Compound, System, Functional, Remark, "EB(Ga 2p3/2) (adsorbate-free surface E_vac = 0, calibrated to one experimental line) [eV]"
bare β-Ga2O3(010), "surface Ga atom (bonded to 3 O, and to Cl of the adsorbate; 0.3 Å below the adsorbate-free surface's top heavy atom; one of 5 alike) beside reacted TaCl5 (split into Cl4Ta (on Ga and O) and Cl (on Ga)), coverage 0.73 per nm²", HSE06 ΔSCF on r2SCAN+rVV10 geometries, "its lab check passed, but had no case like this; the surface is metastable, as it has a lower form; its calibration, in a metal, may not carry over; other products may be lower", 1123.48